According to r2SCAN meta-GGA, IrNiSi (F-43m) has an a-axis lattice constant of 5.443 angstrom.

According to r2SCAN+rVV10, a neutral interstitial Cu atom in Mg2ZnN2 (C2/m) (40-atom cell) has a calculated maximum bandgap in the neighbourhood of the Fermi energy of 0.574 eV and a calculated E_gap (HOMO-LUMO) of 0.000 eV.